Calculated properties

Experimentally, CoGe2 (phase not stated) has a band gap of 0 eV (metallic, no gap). monoclinic cobalt digermanide (CoGe2) (C2/m, #12) was studied in hybrid DFT (HSE06), where its computed band gap equals 0.00 eV.